First-principles data

WRh3 [P63/mmc], elements: metals; r2SCAN; energy of the cheapest swap of two unlike atoms 1.32 eV
CuNb4Se8 [C2/m, monoclinic]; r²SCAN+rVV10; energy of the cheapest swap of two unlike atoms 2.11 eV
ZrCoSi [Pnma], elements: metals; r2SCAN; energy of the cheapest swap of two unlike atoms 2.44 eV
FeCoP [F-43m, cubic], elements: metals; r2SCAN; energy of the cheapest swap of two unlike atoms 0.93 eV